First-principles data

| formula | space group | case | theory | surface energy σ [J/m²] |
|---|---|---|---|---|
| Li₂TeS₃ | P2₁/c | (012) facet | r²SCAN | 0.2 |
| Zn₁₆NbW₇O₃₂ | C2 | (110) facet | r2SCAN+U | 0.5 |